Calculated properties

Task: estimate the scalar-relativistic ωB97M-V result for a pair of neutral Cr and Re atoms in vacuum (lowest-lying state found, measured from the free-atom dissociation limit) (remark: not checked against measurements).
Answer: interaction potential at an internuclear distance of 0.7 Å 675.2 eV, interaction potential at an internuclear distance of 0.8 Å 376.7 eV and interaction potential at an internuclear distance of 0.9 Å 215.1 eV

Q: What does rev-vdW-DF2 give for the reaction AlH2(acac)* → AlH(acac)* + H* on Al/Rh-terminated RhAl(110) (acac: acetylacetonate)?
A: The d(Al–H) at the transition state for the bond being cleaved is 2.50 Å, the transition-state imaginary-mode wavenumber with immobile slab atoms, sign dropped is 318 cm-1, the net Bader charge of the adsorbate at the transition state is 0.70 e and the zero-point vibrational energy correction to the forward reaction barrier is -0.05 eV.

Q: What does LAK on r2SCAN geometries give for an O atom (bonded to 3 Ga and 1 Zn; 2.77 Å from the defect) at an O vacancy holding one H (charge -1; as H on metal; the missing O was bonded to 1 In and 2 Ga; nearest metals Ga at 1.5 Å, In at 1.6 Å, Ga at 2.3 Å, Ga at 3.3 Å and Zn at 3.6 Å) in amorphous 1:4:1 indium-gallium-zinc oxide (remark: such values missed their lab check; a learned potential made the glass; metals trap two of the electrons, and in HSE06 such forms are almost never as stable as charge +1)?
A: The ¹⁷O quadrupole coupling C_Q (eQV_zz/h) is -3.24 MHz.

Q: What does a collision-limit estimate on ωB97M-V//PBE0-D3(BJ) give for the gas-phase reaction [CuI]2 → 2 CuI (remark: not checked against measurements)?
A: The log10 of an upper bound on the high-pressure rate constant in s⁻¹ at 200 °C is -7.7, the log10 of an upper bound on the high-pressure rate constant in s⁻¹ at 300 °C is -3.4 and the log10 of an upper bound on the high-pressure rate constant in s⁻¹ at 400 °C is -0.4.